DFT results

[B3LYP-D4/C-PCM] intermediate formed during Sc–O scission of the Sc2O3 model cluster Sc(OH)2(H2O)-OSc(OH)2(H2O) by aqueous HCl, 3 further explicit waters, etchant at 1 mol/L, its parts already together, a path on which the metal first binds the new group; at this point: with the bond whole and a new group other than water on the metal: angle between the newly bound group and the leaving group at the reaction center = 165 °